Crystal & Symmetry & Case & Theory & Remark & Result \\
\hline
monoclinic MnNaSi₂O₆ & C2/c, #15 & no spin & PBEsol & - & energy difference ΔE with respect to the ferromagnetically initialised state 1375 meV per Mn atom \\
bcc Ge & - & - & OFR2 & - & DOS within ~0.2 eV of EF 0.490 states/eV per atom; Fermi-surface average of vF 15.70 10⁵ m/s \\
CdPb4S5 & I4/mmm & -2% uniaxial strain along [100] & HSE06 & - & calculated minimum direct energy gap 1.267 eV; energy relative to the unstrained structure 2.201 meV/atom; uniaxial tensile stress (negative in compression) -1.302 GPa \\
monoclinic Bi₂OS₂ & P2₁/c, #14 & - & SevenNet-0 (machine-learned potential) & - & atomic volume 22.3 Å^3/atom \\
trigonal GaTaHfC & P3̄m1, #164 & - & PET-MAD-S 1.6 (machine-learned potential) & - & VRH shear modulus G 105.4 GPa; Hill Young's modulus EH 259.5 GPa; stiffness matrix element C11 277.1 GPa; stiffness matrix element C12 83.71 GPa; stiffness matrix element C13 107.0 GPa; stiffness matrix element C33 300.9 GPa \\
tetragonal CuSrSBr & P4/nmm, #129 & - & OFR2 & - & average electron effective mass 0.36 mₑ \\
rhombohedral AuLiBr₂ & R3̄m, #166 & - & QSGW & - & calculated bandgap energy 5.78 eV \\
triclinic C₇H₆N₄Se & P1̄, #2 & - & DD-RSH-CAM & - & calculated minimum direct energy gap 4.333 eV \\
hexagonal Ga₃Al₃Hg₂Fe & P6̄2m, #189 & - & r²SCAN & doubtful & formation enthalpy 0.09 eV atom⁻¹ \\
orthorhombic ordered MgS₀.₂Se₀.₈ & Immm, #71 & - & MACE-MPA-0 (machine-learned potential) & without LO-TO splitting & highest phonon wavenumber at q = 0 (without LO–TO splitting) 319 1/cm \\
rhombohedral Pb₃Ge₅ & R3m, #160 & - & rSCAN & - & DOS within ~0.2 eV of EF 0.353 states/eV per atom \\
hexagonal WN & P6₃mc, #186 & - & PET-OMAD-S (machine-learned potential) & - & Debye temperature derived from elastic moduli 415.0 K \\
Au6In5Bi & R32 & - & r²SCAN & - & calculated bandgap energy 0.00 eV \\
cubic Ge₃Cl₈ & F4̄3c, #219 & at 6 GPa & M05 & - & calculated minimum direct energy gap 5.863 eV \\
rhombohedral VMn₃Ag₃S₈ & R3̄m, #166 & on the lattice of Ag3Mn3VSe8 & HLE17 & - & magnetic moment per atom 0.87 μB/atom \\
RbZn2Cl5 & C2 & - & PBEsol & - & formation enthalpy -1.41 eV atom⁻¹ \\